Computed values

C$_{2}$GePb$_{2}$ [R3m] | rVV10 | electronic DOS in a window of about ±0.2 eV centered on the Fermi energy 0.369 states/eV per atom
CoF$_{6}$K$_{2}$Mn [P4/mmm], uniaxially strained by +2.4% along [100], zero transverse strain | PBEsol (remark: not the ground state) | magnetization M 0.77 μB/atom
BiGe$_{2}$SbTe$_{5}$ [R3m], -0.8% equibiaxial strain in (0001) | LDA | volume 29.5 A^3/atom
Cs$_{2}$O$_{3}$Pb [Cmc2$_{1}$], +1% uniaxial strain parallel to [001] | PBE | maximum distance from O to its first-shell neighbors 2.232 angstrom | mean strain normal to the load axis -0.224 %